Within HSE06 hybrid DFT, OsTa3 (space group Pm-3n) (under uniaxial strain of -1.5% in the [110] direction) is found to have a density of electronic states g(E) within roughly 0.2 eV on either side of the Fermi level of 0.449 states/eV per atom. Within MS0, Al5Cu4Rh (space group C2/m) is found to have a density of electronic states g(E) within roughly 0.2 eV on either side of the Fermi level of 0.269 states/eV per atom. Within DFT-LDA, AgPd2RhMg4 (space group R-3m) ((11-20) biaxial strain, ε∥ = +3%, ε⊥ = 0) is found to have a density of electronic states g(E) within roughly 0.2 eV on either side of the Fermi level of 0.424 states/eV per atom. Al2ZnTa (space group P4/mmm) was studied in optB88-vdW, where its density of electronic states g(E) within roughly 0.2 eV on either side of the Fermi level equals 0.444 states/eV per atom and its avg. Fermi velocity vF equals 5.978 10⁵ m/s. Within DFT (PBEsol), bcc aluminum (pressure: 5 GPa) is found to have a density of electronic states g(E) within roughly 0.2 eV on either side of the Fermi level of 0.404 states/eV per atom and an avg. Fermi velocity vF of 16.03 10⁵ m/s. Within HSE12, Ni5IrTaTi (space group Pmm2) (remark: doubtful) is found to have a density of electronic states g(E) within roughly 0.2 eV on either side of the Fermi level of 0.190 states/eV per atom. Ti2SnSe6 (space group P-31m) (+3.6% shear strain between [11-20] and [1-100]) was studied in DFT-LDA, where its density of electronic states g(E) within roughly 0.2 eV on either side of the Fermi level equals 0.377 states/eV per atom. Within DFT-LDA, A15 V3Pt (space group Pm-3n) (-1% uniaxial strain along [111]) is found to have a density of electronic states g(E) within roughly 0.2 eV on either side of the Fermi level of 1.463 states/eV per atom. Within SOGGA, AgLi4 (space group I4/m) (cell parameters taken from Au4Ag) is found to have a density of electronic states g(E) within roughly 0.2 eV on either side of the Fermi level of 0.394 states/eV per atom. Within r2SCAN meta-GGA, RhMoNb6 (space group Pmmm) (remark: doubtful: the k-mesh, or the interpolation on it, may be too coarse) is found to have a density of electronic states g(E) within roughly 0.2 eV on either side of the Fermi level of 0.583 states/eV per atom. high-temperature cubic SnNi3 was studied in DFT-LDA, where its density of electronic states g(E) within roughly 0.2 eV on either side of the Fermi level equals 0.703 states/eV per atom and its avg. Fermi velocity vF equals 4.635 10⁵ m/s. Lu3CAs (space group Cmcm) (cell parameters taken from Sc3CAs) was studied in DFT (PBEsol), where its density of electronic states g(E) within roughly 0.2 eV on either side of the Fermi level equals 0.722 states/eV per atom.